First-principles data

TiTaNb2 (P4/mmm) by r2SCAN → Ti spin moment magnitude (with SOC) 0.87 Bohr magnetons